Q: What does LDA on r²SCAN+rVV10 geometries give for the short-circuited Mo(110)/Pca2_1-Hf$_{0.5}$Zr$_{0.5}$O$_2$(001)/Mo(110) heterostructure (8 cation planes thick, ordered alloy, bcc Mo strained to fit the film, abrupt single-domain model, polarization counted from cubic fluorite, polarized from bottom to top, with one O vacancy between cation planes 6 and 7 from the bottom, on a site that is fourfold in the bulk, one per 79 Å², neutral cell) (remark: not checked against measurements)?
A: The uncorrected E$_{vac}$ relative to O$_2$ at 0 K is 6.26 eV.

Q: What does PBEsol on r²SCAN+rVV10 geometries give for (001)-oriented polar orthorhombic Hf$_{0.5}$Zr$_{0.5}$O$_2$ (space group Pca2_1) between short-circuited titanium-terminated TiN(111) electrodes (8 cation planes thick, ordered alloy, rock-salt TiN strained to fit the film, abrupt single-domain model, polarization counted from cubic fluorite, polarized from bottom to top, with one O vacancy in the outermost layer at the top interface, one per 79 Å², neutral cell) (remark: not checked against measurements; the film became distorted at an interface)?
A: The uncorrected E$_{vac}$ relative to O$_2$ at 0 K is 5.22 eV.

Task: estimate the LDA on r²SCAN+rVV10 geometries result for FE Hf$_{0.5}$Zr$_{0.5}$O$_2$(111) (Pca2_1) between (111)-oriented rhodium plates with no voltage across them (6 cation planes thick, ordered alloy, fcc Rh strained to fit the film, abrupt single-domain model, polarization counted from cubic fluorite, polarized from bottom to top, with one O vacancy just under cation plane 2 from the bottom (by its place in the cubic fluorite), on a site that is threefold in the bulk, one per 45 Å², neutral cell) (remark: not checked against measurements; the defect is spread over several sites).
Answer: uncorrected E$_{vac}$ relative to O$_2$ at 0 K 4.62 eV

Q: What does PBEsol with a finer k-mesh on r²SCAN+rVV10 geometries give for (001)-oriented polar orthorhombic Hf$_{0.5}$Zr$_{0.5}$O$_2$ (space group Pca2_1) between short-circuited oxygen-terminated RuO$_2$(100) electrodes (8 cation planes thick, ordered alloy, rutile RuO2 strained to fit the film, abrupt single-domain model, polarization counted from cubic fluorite, polarized from bottom to top, with one O vacancy in the outermost layer at the top interface, one per 79 Å², neutral cell) (remark: not checked against measurements; an energy is sensitive to spin; the film became distorted at an interface)?
A: The uncorrected E$_{vac}$ relative to O$_2$ at 0 K is 2.84 eV.

Q: What does PBEsol on r²SCAN+rVV10 geometries give for the short-circuited Ru(0001)/Pca2_1-Hf$_{0.5}$Zr$_{0.5}$O$_2$(111)/Ru(0001) heterostructure (6 cation planes thick, ordered alloy, hcp Ru strained to fit the film, abrupt single-domain model, polarization counted from cubic fluorite, polarized from bottom to top, with one O vacancy just under cation plane 3 from the bottom (by its place in the cubic fluorite), on a site that is threefold in the bulk, one per 45 Å², neutral cell) (remark: not checked against measurements; includes a change in the film far from the defect)?
A: The uncorrected E$_{vac}$ relative to O$_2$ at 0 K is 5.98 eV.

Task: estimate the LDA on r²SCAN+rVV10 geometries result for a Pca2_1 Hf$_{0.5}$Zr$_{0.5}$O$_2$(001) ferroelectric capacitor with Co-terminated CoSi$_2$(001) electrodes under short-circuit boundary conditions (8 cation planes thick, ordered alloy, fluorite-type CoSi2 strained to fit the film, abrupt single-domain model, polarization counted from cubic fluorite, polarized from bottom to top, with one O vacancy in the outermost layer at the top interface, one per 53 Å², neutral cell) (remark: not checked against measurements; the electrode is strained by up to 5.1%).
Answer: uncorrected E$_{vac}$ relative to O$_2$ at 0 K 5.16 eV